Calculated properties

According to HISS, FePtNi10 (C2/m) (-2.4% uniaxial strain along [010]) has a net magnetic moment of 1.05 μB/atom.
According to MS0, NaAu2Cl3 (I4/mmm) (on the lattice of NaAg2Cl3) has a density of states within about 0.2 eV of the Fermi level of 0.195 states/eV per atom.
According to BEEF-vdW, Au3Ga3SSe5 (Cm) has a density of states within about 0.4 eV of the Fermi level of 0.297 states/eV per atom.
At the SevenNet-0 (machine-learned potential) level, tetragonal Hf3FeRh2 (#123) (remark: doubtful: it relaxed to a cell whose proportions differ from the given one's by over 8%) shows a lowest optical phonon at the zone centre (negative if imaginary) of 46.16 cm⁻¹.
According to DFT (PBEsol), monoclinic Na2MoO2S2 (#15) has a lattice constant a of 11.24 Å, a lattice constant b of 6.660 Å, a lattice constant c of 9.100 Å, a density of 2.846 g/cm³, a mean distance to the nearest neighbour of 2.062 Å and a β of the conventional cell of 125.4 °.
At the DFT (PBEsol) level, tetragonal TaIr (#123) shows an elastic constant C13 of 220.5 GPa, an elastic constant C33 of 502.1 GPa, an elastic constant C44 of 150.6 GPa, a Poisson's ratio (Hill average) of 0.322, a longitudinal speed of sound in a polycrystal of 4.821 km/s and a transverse speed of sound in a polycrystal of 2.472 km/s.
At the PBEsol+DMFT level, hexagonal HfZr2TiN4 (#187) shows a largest lasting moment of a d shell in the paramagnet of 0.075 μB, a largest instantaneous moment of a d shell of 1.389 μB and a mass enhancement of the quasiparticles of 1.048.
At the DFT (r2SCAN) level, monoclinic WO3 (#14) (sheared by +2.4% between the [001] and [010] axes) shows a lowest optical phonon at the zone centre (negative if imaginary) of 54.32 cm⁻¹.
At the DFT (PBEsol) level, Ba2BiNbO6 (C2/m) shows a static dielectric constant of 142.2.
At the hybrid DFT (HSE06) level, rhombohedral Si2Te3 (#166) shows a density of states within about 0.2 eV of the Fermi level of 0.391 states/eV per atom.
According to hybrid DFT (HSE06), Al5As2Sb3 (I-4m2) has a calculated band gap of 1.42 eV.
At the DFT (r2SCAN) level, Ga2AlN2P (Imm2) (+0.5% biaxial strain in the (100) plane) shows a calculated smallest direct gap of 0.597 eV.